Simulation summary

formula; functional; remark; result
Au adatom on freestanding pristine 1H-MoS2 monolayer, biaxially stretched by 2%; RPBE on r2SCAN+rVV10 geometries; not checked against measurements; barrier to cross the sheet from its landing position 5.31 eV
one Ir atom on free-standing pristine monolayer 1T-PtSe2; HSE06+rVV10 on r2SCAN+rVV10 geometries; "not checked against measurements; may not be converged; a trap on the path costs more to leave"; barrier to cross the sheet from its landing position 0.91 eV
one Ca atom on free-standing 1L 1H-MoS2 with a 21.8°-misoriented 5-7 tilt boundary with S-S bonds; RPBE on r2SCAN+rVV10 geometries; not checked against measurements; barrier to cross the sheet from its landing position 3.08 eV
one Ru atom on free-standing graphene with a single C vacancy; r2SCAN+rVV10; "not checked against measurements; leaving the opening costs more"; barrier to cross the sheet from its landing position 4.03 eV
one Cu atom on free-standing monolayer h-BN with a six-atom hole (one ring) whose 6 rim atoms each carry one H; rev-vdW-DF2 on r2SCAN+rVV10 geometries; not checked against measurements; barrier to cross the sheet from its landing position 0.55 eV
one Al atom on free-standing graphene with a 21.8° tilt boundary of pentagons and heptagons; r2SCAN+rVV10; not checked against measurements; barrier to cross the sheet from its landing position 5.22 eV
one Pd atom on free-standing monolayer 1H-MoS2 with two neighbouring empty S columns; rev-vdW-DF2 on r2SCAN+rVV10 geometries; not checked against measurements; barrier to cross the sheet from its landing position 2.52 eV
In single atom + 2 V_S (adjacent, both top layer) in free-standing 1H-MoS2 monolayer; RPBE on r2SCAN+rVV10 geometries; not checked against measurements; "energy barrier for penetration through the sheet from above, measured from the landing site 5.24 eV; out-of-plane diffusion barrier across the sheet from the bottom side, from the landing site 5.01 eV"
one Ir atom on free-standing monolayer h-BN with a four-atom hole (one B and its three neighbours); rev-vdW-DF2 on r2SCAN+rVV10 geometries; "not checked against measurements; leaving the opening costs more"; barrier to cross the sheet from its landing position 0.02 eV
one Sr atom on free-standing graphene with a 555-777 divacancy; HSE06+rVV10 on r2SCAN+rVV10 geometries; not checked against measurements; barrier to cross the sheet from its landing position 10.19 eV
single Ir atom on suspended single-layer 1T-TiS2 with one V_S in the top face; HSE06+rVV10 on r2SCAN+rVV10 geometries; "not checked against measurements; assumes that the spin changes freely"; "energy barrier for penetration through the sheet from above, measured from the landing site 1.03 eV; out-of-plane diffusion barrier across the sheet from the bottom side, from the landing site 1.55 eV"
one Cl atom on free-standing graphene with a six-atom hole (one ring) whose 6 rim atoms each carry one H; r2SCAN+rVV10; r2SCAN+rVV10 missed the one such barrier measured; "Ea for sheet penetration from the landing site 1.66 eV; E(TS) − E(sheet) − E(free atom) for passage through the sheet 0.00 eV; energy relative to ½ Cl2 (at the transition state for passing through) 1.29 eV"
one Rh atom on free-standing monolayer 1T-PtS2 with one S vacancy in the upper face; RPBE on r2SCAN+rVV10 geometries; not checked against measurements; "energy barrier for penetration through the sheet from above, measured from the landing site 2.47 eV; out-of-plane diffusion barrier across the sheet from the bottom side, from the landing site 1.91 eV"
single N atom on a pristine freestanding 1H-MoS2 monolayer; rev-vdW-DF2 on r2SCAN+rVV10 geometries; "r2SCAN+rVV10 missed the one such barrier measured; bonds of the sheet break open; a trap on the path costs more to leave; the atom probably desorbs more easily than it passes; partly strain, at r2SCAN+rVV10's lattice constant"; Ea for sheet penetration from the landing site 1.17 eV
single Fe atom on freestanding pristine monolayer 1H-MoSe2; HSE06+rVV10 on r2SCAN+rVV10 geometries; not checked against measurements; barrier to cross the sheet from its landing position 0.85 eV
Ag atom adsorbed on divacancy-defective free-standing graphene; r2SCAN+rVV10; "not checked against measurements; a trap on the path costs more to leave; leaving the opening costs more"; barrier to cross the sheet from its landing position 0.10 eV
one Rh atom on free-standing monolayer 1H-MoTe2 with two Te vacancies, one in each face and as close as they can be; RPBE on r2SCAN+rVV10 geometries; "not checked against measurements; a trap on the path costs more to leave; leaving the opening costs more"; barrier to cross the sheet from its landing position 0.25 eV
Cs/1H-WSe2 free-standing monolayer with one Se2 double vacancy, both Se atoms of a column removed (one Cs atom); r2SCAN+rVV10; not checked against measurements; barrier to cross the sheet from its landing position 6.36 eV
one Mn atom on free-standing graphene with a single C vacancy under 4% biaxial tensile strain; RPBE on r2SCAN+rVV10 geometries; "not checked against measurements; leaving the opening costs more"; barrier to cross the sheet from its landing position 1.50 eV
one Ti atom on suspended single-layer 1H-WS2 with a vacancy cluster of one W plus its six nearest-neighbour S atoms; rev-vdW-DF2 on r2SCAN+rVV10 geometries; "not checked against measurements; the empty opening is metastable; leaving the opening costs more"; barrier to cross the sheet from its landing position 0.13 eV
single Pd atom on free-standing graphene with a six-atom vacancy (one ring removed) whose 6 edge atoms are substituted by O; RPBE on r2SCAN+rVV10 geometries; not checked against measurements; barrier to cross the sheet from its landing position 0.99 eV
one Na atom on free-standing single-layer 1T-PtSe2 with one Pt atom removed; rev-vdW-DF2 on r2SCAN+rVV10 geometries; not checked against measurements; "energy barrier for penetration through the sheet from above, measured from the landing site 0.83 eV; out-of-plane diffusion barrier across the sheet from the bottom side, from the landing site 0.89 eV"
one Co atom adsorbed on 6% biaxially tensile-strained free-standing pristine graphene; HSE06+rVV10 on r2SCAN+rVV10 geometries; not checked against measurements; barrier to cross the sheet from its landing position 2.76 eV
V atom adsorbed on divacancy-defective free-standing graphene; r2SCAN+rVV10; "not checked against measurements; leaving the opening costs more"; barrier to cross the sheet from its landing position 0.85 eV
single Li atom on suspended single-layer 1T-SnS2 with one V_S in the top face; rev-vdW-DF2 on r2SCAN+rVV10 geometries; not checked against measurements; "energy barrier for penetration through the sheet from above, measured from the landing site 1.23 eV; out-of-plane diffusion barrier across the sheet from the bottom side, from the landing site 1.87 eV"
one Bi atom on free-standing 1L 1H-MoS2 with a 21.8°-misoriented 5-7 tilt boundary with S-S bonds; HSE06+rVV10 on r2SCAN+rVV10 geometries; "not checked against measurements; assumes that the spin changes freely"; barrier to cross the sheet from its landing position 2.06 eV
single Au adatom on a defect-free, free-standing h-BN monolayer; RPBE on r2SCAN+rVV10 geometries; not checked against measurements; barrier to cross the sheet from its landing position 7.68 eV
isolated Y atom on a suspended pristine 1T-SnS2 monolayer; RPBE on r2SCAN+rVV10 geometries; "not checked against measurements; a lower path may be missing; a trap on the path costs more to leave"; barrier to cross the sheet from its landing position 1.69 eV
isolated Hf atom on a suspended pristine 1T-HfS2 monolayer; r2SCAN+rVV10; not checked against measurements; barrier to cross the sheet from its landing position 2.71 eV
one Al atom on free-standing monolayer 1T-PtS2 with two S vacancies, one in each face and as close as they can be; rev-vdW-DF2 on r2SCAN+rVV10 geometries; "not checked against measurements; the empty opening is metastable; a trap on the path costs more to leave; leaving the opening costs more"; barrier to cross the sheet from its landing position 0.53 eV
one Li atom on free-standing monolayer 1H-WS2 with a vacancy of one W and three of its S neighbours (cut from the upper face); HSE06+rVV10 on r2SCAN+rVV10 geometries; "not checked against measurements; leaving the opening costs more"; "energy barrier for penetration through the sheet from above, measured from the landing site 0.30 eV; out-of-plane diffusion barrier across the sheet from the bottom side, from the landing site 0.34 eV"
one Ni atom on free-standing monolayer 1T-PtS2 with two S vacancies, one in each face and as close as they can be; RPBE on r2SCAN+rVV10 geometries; "not checked against measurements; the empty opening is metastable; assumes that the spin changes freely; leaving the opening costs more"; barrier to cross the sheet from its landing position 1.08 eV